DFT results

Q: What does r²SCAN+rVV10 give for a top Mn atom (originally bonded to 5 Cl) carrying 2 OCH3 (the surface has 2 Cl fewer) on MnCl₂ (101̄4) surface (1.58 nm² surface cell)?
A: The Mn Bader charge is 1.46 e, the combined Bader charge of the ligands is -1.42 e, the distance the Mn atom is displaced outwards is -0.03 Å, the d_min(Mn–surface) is 2.48 Å and the residual coordination number of the Mn atom to the surface is 3.